compound & system & functional & remark & result \\
\hline
stack of 6 WS₂ monolayers in AbA CaC AbA BcB AbA BcB order & stacking sequence read from the bottom up, capital letters denote anions & r²SCAN+rVV10 & not checked against measurements & mean electrostatic potential at the atomic positions in layer 2 referenced to that in layer 1 (bottom layer counted first) 60.2 mV; transferred electron density Δn from layer 1 (lower) to layer 2 (upper) -1.72 ×10¹² cm⁻²; mean electrostatic potential at the atomic positions in layer 3 referenced to that in layer 2 (bottom layer counted first) -54.4 mV; transferred electron density Δn from layer 2 (lower) to layer 3 (upper) 1.71 ×10¹² cm⁻²; mean electrostatic potential at the atomic positions in layer 4 referenced to that in layer 3 (bottom layer counted first) -54.6 mV; transferred electron density Δn from layer 3 (lower) to layer 4 (upper) 1.71 ×10¹² cm⁻² \\
an interstitial N2 molecule in amorphous Ga-Zn oxide (Ga:Zn = 1:2) & Fermi level at the conduction band minimum, against N2 gas & HSE06 (relaxed in HSE06) & a learned potential made the glass; not checked against measurements; without dispersion & σ(E_f) across void-adjacent sites for q = 0 0.28 eV \\
2H-AlN & Sc incorporated on the Al sublattice complexed with an Al-site vacancy, charge 0, spin 3/2, about Cs symmetry, nucleus: N with 2 Al at 1.83 Å and 1 Sc at 2.00 Å, 3.23 Å from the atom with the most spin & DD-PBE0 on HSE06 geometries & - & ¹⁴N isotropic hyperfine coupling constant 10.1 MHz; ¹⁴N dipolar HFCC A_dip (A∥ = A_iso + 2A_dip) 6.50 MHz; e²Qq/h (¹⁴N) 3.41 MHz; integrated spin magnetization in the atom's Voronoi volume 0.431 electrons \\
4H-SiC & Be incorporated on the Si sublattice complexed with P incorporated on the C sublattice, 4H polytype, charge 0, spin 1/2, on the hexagonal site of Si and the quasi-cubic site of C, about C1 symmetry, nucleus: P with 1 Be at 2.12 Å and 3 Si at 2.16 to 2.17 Å, part of the defect and with the most spin & hybrid DFT (HSE06) & the isotropic part lacks core polarization & eigenvalue of A(³¹P) closest to zero 326 MHz; intermediate-magnitude principal value of the ³¹P hyperfine tensor 329 MHz; strongest principal phosphorus-31 hyperfine coupling 665 MHz \\